In experiments on Nb2O5 (α), the electron mass is 4 m_e (oxygen-deficient, n-type, Seebeck effect). According to GGA-PBEsol, Nb2O5 (Pmma) (+2% biaxial strain in the (001) plane) has an effective mass of electrons of 0.53 m₀.
According to PBEsol+U+SOC, tetragonal NiCa2N2 (I4/mmm) has a net magnetization of 0.00 μB/atom.
At the MACE-MPA-0 (machine-learned potential) level, monoclinic ZnCa2Sb2 (C2/m) (-1% biaxial strain parallel to (010)) shows an average volume per atom of 27.3 Å3/atom.
At the MACE-MPA-0 (machine-learned potential) level, trigonal La6O6SeS2 (P-31m) (at the lattice parameters of Yb6O6SeS2) (remark: doubtful: it relaxed to a cell whose proportions differ from the given one's by over 8%) shows a bulk modulus K of 146 GPa.